DFT results

At the GGA-PBEsol level, ordered CsPbBr0.5Cl2.5 (I4/mmm, tetragonal) (remark: doubtful: the cell and its end members may not have kept one structure) shows an excess enthalpy over a mechanical mixture of Pm-3m CsPbBr3 and Pm-3m CsPbCl3 of 1.397 meV/atom.

At the GGA-PBEsol level, a neutral interstitial hydrogen atom (H_i) in wurtzite MgTe (36-atom cell, Te-rich) shows an energy of formation of 1.86 eV.

According to RPBE, LaScNb2O8 (Cm, monoclinic) (remark: doubtful: it includes the strain energy of another functional's geometry) has a ΔHf of -2.88 eV/atom.

At the HSE06@PBE level, the (100) facet of rutile MgF2 (P42/mnm, tetragonal) (11.6 Å film) shows an IP of 11.36 eV.

At the GGA-PBEsol level, Nb5Se4 (I4/m) shows a unit cell dimension a of 9.857 angstrom and a c-axis length of 3.399 angstrom. When it is measured, a = 9.871, c = 3.453 Å (Ti5Te4 type).

According to r2SCAN+rVV10, a neutral scandium-on-gallium antisite (Sc_Ga) (site 1 of 2) in ScGa2Al3N6 (Cm, monoclinic) (36-atom cell, from the pure elements) has an energy of formation of -2.20 eV.

According to GGA-PBEsol, the (10-10) facet of KAlMo2O8 (P-3m1, trigonal) (9.7 Å film) has an electron affinity (EA) of 5.88 eV.

According to GGA-PBE, the (100) facet of cassiterite (SnO2) (4.8 Å film) has an IP of 8.02 eV. As measured, SnO2 (P42/mnm) has an ionisation energy of 7.9 eV (valence band maximum relative to vacuum).

According to PET-OMAD-S (machine-learned potential), the (010) facet of Na2PtO2 (Immm, orthorhombic) (9.3 Å film) has a surface energy per unit area of 0.67 J/m².

At the GGA-PBE level, Si2GeO6 (C2) shows an excess enthalpy over a mechanical mixture of P3221 SiO2 and P3221 GeO2 of 11.98 meV/atom.

According to GGA-PBEsol, a neutral tungsten-site vacancy (V_W) (site 2 of 2) in Ti2W2Cu (Cm, monoclinic) (25-atom cell) has a near-Fermi-level density of states (DOS, window half-width ≈ 0.4 eV) of 1.054 states/eV per atom.

At the PET-OMAD-S (machine-learned potential) level, ordered Mg0.75Zn0.25Te0.25Se0.75 (Imma, orthorhombic) shows a bulk modulus B0 of 59 GPa.

At the GGA-PBE level, the (100) surface of BaRhAgAs2 (I-4m2) (6.7 Å film) shows a mean NN distance of 2.660 angstrom, a film thickness (nucleus to nucleus) of 5.161 angstrom and a shortest interatomic distance of 2.425 angstrom.

At the GGA-PBEsol level, the (100) facet of ordered AlP0.6Sb0.4 (I-4m2, tetragonal) (6.1 Å film) shows a mean NN distance of 2.422 angstrom, a film thickness (nucleus to nucleus) of 4.910 angstrom and a shortest interatomic distance of 2.354 angstrom.

According to EAM (force field), FePdPb4 (I422, tetragonal) (remark: doubtful: it relaxed to a cell whose proportions differ from the given one's by over 8%) has a Voigt–Reuss–Hill shear modulus of 12.82 GPa, a VRH Young's modulus of 36.06 GPa, an elastic stiffness c11 of 75.53 GPa, an elastic stiffness c12 of 67.45 GPa, an elastic stiffness c13 of 54.94 GPa and an elastic stiffness c33 of 76.30 GPa.

According to GGA-PBEsol, the (010) facet of PtNiGeSi (P21/m, monoclinic) (5.3 Å film) has a workfunction of 4.74 eV.

According to RPBE, ordered Ge0.5Sn0.25Si0.25O2 (Immm, orthorhombic) has a theoretical largest energy gap near the Fermi level of 2.146 eV and a theoretical ε(lowest unoccupied) − ε(highest occupied) of 2.146 eV.

At the GGA-PBEsol level, the (11-20) facet of PbSiGe2 (R3m, rhombohedral) (6.3 Å film) shows a mean NN distance of 2.529 angstrom, a film thickness (nucleus to nucleus) of 5.095 angstrom and a shortest interatomic distance of 2.430 angstrom.

At the GGA-PBE level, the (110) facet of zincblende GaN (11.1 Å film) shows an electron affinity (EA) of 4.08 eV. In experiments on GaN (P63mc), the electron affinity is 4.1 eV.

At the r2SCAN+D3(BJ) level, a neutral Sn-on-Se antisite (next to 3 Sn) in TiSnS2Se2 (P3m1) (24-atom cell) shows a mean outward displacement of first-shell atoms from the defect site of 0.057 angstrom and a maximum host-atom displacement of 0.426 angstrom.

According to GGA-PBEsol, a neutral carbon-site vacancy (V_C) in Si7C (P-4m2, tetragonal) (32-atom cell) has a mean outward displacement of first-shell atoms from the defect site of -0.002 angstrom and a maximum host-atom displacement of 0.359 angstrom.

According to rigid-ion Morse (force field), the (010) facet of ordered Sn0.5Ge0.5O2 (P21/c, monoclinic) (9.8 Å film) has a surface energy per unit area of 2.04 J/m².

According to GGA-PBE, a neutral scandium-site vacancy (V_Sc) in ScGaAl2O6 (R3, rhombohedral) (40-atom cell, from the pure elements) has an energy of formation of 12.41 eV.

According to MACE-MPA-0+D3(BJ) (machine-learned potential), the (10-10) facet of AgRhO2 (P63/mmc, hexagonal) (7.9 Å film) has a surface energy per unit area of 1.20 J/m².

According to revPBE, the (001) facet of Ti2NbN3 (I4/mmm, tetragonal) (6.5 Å film) has a theoretical energy band gap of 0.00 eV.

According to DFT-LDA, the (010) facet of ordered AlAs0.25Sb0.75 (Cm, monoclinic) (6.4 Å film) (remark: doubtful: it includes the strain energy of another functional's geometry) has a surface energy per unit area of 0.77 J/m².

According to PET-OMAD-S (machine-learned potential), ordered Cd0.25Zn0.75Te (Pm, monoclinic) has a volume per atom of 29.5 Å³/atom.

At the GGA-PBEsol level, the (100) facet of W2Mo5 (C2/m, monoclinic) (4.7 Å film) shows a surface energy per unit area of 3.65 J/m².

According to HSE06@PBE, the (001) surface of GeSiO4 (P-421m) (11.1 Å film) has an electron affinity (EA) of 5.04 eV.

At the PBE+D3(BJ) level, Bi3SbTe6 (Cm, monoclinic) shows a volume per atom of 33.1 Å³/atom.

According to GGA-PBEsol, the (11-20) surface of AlYO3 (P3m1) (6.6 Å film) has a mean NN distance of 1.875 angstrom, a film thickness (nucleus to nucleus) of 5.276 angstrom and a shortest interatomic distance of 1.748 angstrom.

According to MACE-MPA-0 (machine-learned potential), ordered Sn1.5Ge1.5PN3 (P-6, hexagonal) has a volume per atom of 17.8 Å³/atom.